1. vanadium disilicide (#180), V-rich by 0.2 at.%: r2SCAN + transition-state theory with r2SCAN vibrations (remark: this method missed its lab check on diffusion in compounds; leaves out a mechanism that could be faster; a lower path may exist) Arrhenius activation energy at 300 °C of the net-transport (not tracer) diffusivity of V (along c) 5.56 eV, log10 of the net-transport (not tracer) diffusivity of V in cm²/s at 100 °C (along c) -75.8, log10 of the net-transport (not tracer) diffusivity of V in cm²/s at 300 °C (along c) -49.6, log10 of the net-transport (not tracer) diffusivity of V in cm²/s at 400 °C (along c) -42.3, prefactor of the net-transport (not tracer) diffusivity of V (along c) 0.2 cm²/s, activation volume of the net-transport (not tracer) diffusivity of V (along c) 0.61 atomic volumes